Q: What does optB88-vdW//rev-vdW-DF2 give for breakdown of CHC(C)O already adsorbed on copper (111) into CCO* and CH* (remark: the same calculation in rev-vdW-DF2 missed its lab check; a lower path, on which other bonds change too, may exist)?
A: The Ea from the adsorbed reactant is 0.59 eV.